Task: estimate the PBEsol result for interstitial C at the Σ9 (221)[1-10] symmetric tilt grain boundary in fluorite CoSi2 (0.79 solute atoms per nm²) (remark: not checked against measurements).
Answer: energy of segregation from the same kind of site in bulk CoSi2 to the most stable site (negative if bound) -0.33 eV